First-principles data

Formula  Case  Method  Remark  Reactive adsorption energy from the gas (negative if exothermic) [eV]
Ge(100)-(2×1) with one OH and one H on each dimer (OH all on the same side of the row) and adsorbed Cl2  coverage 0.78 per nm², reacted: split into Cl (on Ge) and Cl (unbound), 1 Cl-Cl bond opened  rev-vdW-DF2//r2SCAN+rVV10  not checked against measurements; other products may be lower  -3.12
Si(100)-(2×1) with one Cl on each dimer atom and adsorbed TaF5  coverage 0.85 per nm², reacted: TaF5Cl (with Cl from the surface, on Si)  rev-vdW-DF2//r2SCAN+rVV10  not checked against measurements; counts from the monomer, though the vapour can be largely dimers; other products may be lower  -0.27
Si2Cl6 on C-type (bixbyite) Y2O3(111) after fluorination to 3.1 bridging F per square nanometre  coverage 0.52 per nm², reacted: split into Si2Cl5 (on O and Y) and Cl (on Y), 1 Si-Cl bond opened  ωB97M-V//r2SCAN+rVV10  not checked against measurements; other products may be lower  -4.80
clean monoclinic HfO2(-111) substrate after WCl6 adsorption  coverage 0.76 per nm², reacted: split into WCl5 (on Hf and O) and Cl (on Hf), 1 W-Cl bond opened  r2SCAN+rVV10  not checked against measurements; other products may be lower  -3.50
OH on alpha-cristobalite SiO2(101) bearing 4.9 surface Si-H bonds per nm²  coverage 0.61 per nm², reacted: its O on 1 Si, H came loose from the slab, and in the surface 1 Si-H bond opened  rev-vdW-DF2//r2SCAN+rVV10  not checked against measurements; other products may be lower  -1.72
clean monoclinic ZrO2(-111) substrate after CF3COOH adsorption  coverage 0.75 per nm², reacted: split into C2O2F3 (on Zr) and H (on O), 1 O-H bond opened  RPBE-D3//r2SCAN+rVV10  not checked against measurements; other products may be lower  -2.21
HCOOH on clean β-Si3N4(0001)  coverage 0.67 per nm², reacted: split into OH (on Si) and CHO (on N and Si), 1 C-O bond opened  rev-vdW-DF2//r2SCAN+rVV10  not checked against measurements; the surface is metastable, as it has a lower form; other products may be lower  -5.54
acetic acid adsorbed on GaN(0001), with H on three in four of the top Ga atoms  coverage 0.95 per nm², reacted: C2H5O2 (with H from the surface, on Ga)  HSE06-D3//r2SCAN+rVV10  not checked against measurements; the slab has an unscreened polarization field; other products may be lower  -1.90
adsorbed triethylgallium on an adsorbate-free Ta(110) surface  coverage 0.81 per nm², reacted: split into GaC2H5 (on Ta), C2H5 (on Ta), C2H4 (on Ta) and H (on Ta), 2 Ga-C and 1 C-H bonds opened  rev-vdW-DF2  the same calculation in r2SCAN+rVV10 missed its lab check; other products may be lower  -4.48
SiH2(NEt2)2 adsorbed on fluorinated rutile SnO2(110), with 4.7 terminal F and 4.7 bridging F per nm²  coverage 0.58 per nm², reacted: split into SiC8H21N2F (with F from the surface, unbound) and H (on Sn), 1 Si-H bond opened  rev-vdW-DF2//r2SCAN+rVV10  not checked against measurements; depends on the slab's thickness; other products may be lower  -2.63
AlMe2(OiPr) adsorbed on bare β-Ga2O3(010)  coverage 0.73 per nm², reacted: split into AlC4H10O (on Ga and O) and CH3 (on Ga), 1 Al-C bond opened  rev-vdW-DF2//r2SCAN+rVV10  not checked against measurements; counts from the monomer, though the vapour can be largely dimers; the surface is metastable, as it has a lower form; other products may be lower  -5.85
PH3 adsorbed on the clean Nb(110) surface  coverage 0.81 per nm², reacted: split into P (on Nb) and 3 × H (on Nb), 3 P-H bonds opened  rev-vdW-DF2  the same calculation in r2SCAN+rVV10 missed its lab check; other products may be lower  -4.32
AlMe2(OiPr) adsorbed on fluorinated rutile TiO2(110), with 5.2 terminal F and 5.2 bridging F per nm²  coverage 0.87 per nm², reacted: split into AlC3H7O (on F and O) and C2H6 (unbound), 2 Al-C bonds opened and 1 C-C bond formed  HSE06-D3//r2SCAN+rVV10  not checked against measurements; electrons probably enter the slab's conduction band, so it's sensitive to the cell and method; depends on the slab's thickness; counts from the monomer, though the vapour can be largely dimers; the surface is metastable, as it has a lower form; other products may be lower  -4.28
GeH4 adsorbed on fluorinated bixbyite In2O3(111), with 3.4 bridging F per nm²  coverage 0.56 per nm², reacted: split into GeH3 (on O) and H (on O), 1 Ge-H bond opened  rev-vdW-DF2//r2SCAN+rVV10  not checked against measurements; electrons probably enter the slab's conduction band, so it's sensitive to the cell and method; other products may be lower  -1.10
ZnEt2 adsorbed on fluorinated α-Al2O3(0001), with 5.1 terminal F and 5.1 bridging F per nm²  coverage 0.73 per nm², reacted: split into ZnC2H5 (on F) and C2H5 (on Al), 1 Zn-C bond opened  r2SCAN+rVV10  not checked against measurements; other products may be lower  -1.47
atomic N adsorbed on InP(100)-(2×2), ending in P dimers with one H each  coverage 0.72 per nm², reacted: NH (with H from the surface, on In and P)  rev-vdW-DF2//r2SCAN+rVV10  not checked against measurements; other products may be lower  -4.46
SF6 adsorbed on Si0.5Ge0.5(100), with OH on each dimer's Si and H on its Ge, on alternate sides of the row  coverage 0.82 per nm², reacted: split into SF4 (unbound) and 2 × F (on Si), 2 S-F bonds opened  r2SCAN+rVV10  not checked against measurements; one random arrangement of the alloy; other products may be lower  -3.32
AlMe2(OiPr) adsorbed on bare Cu2O(111)  coverage 0.81 per nm², reacted: split into AlC4H10O (on Cu and O) and CH3 (on O), 1 Al-C bond opened  RPBE-D3//r2SCAN+rVV10  not checked against measurements; counts from the monomer, though the vapour can be largely dimers; other products may be lower  -3.87
acetylacetone (enol) adsorbed on AlN(10-10), with one NH2 on each top Al and one H on each top N  coverage 1.08 per nm², reacted: split into C5H7O2 (unbound) and H (on N), 1 O-H bond opened  RPBE-D3//r2SCAN+rVV10  not checked against measurements; other products may be lower  -1.22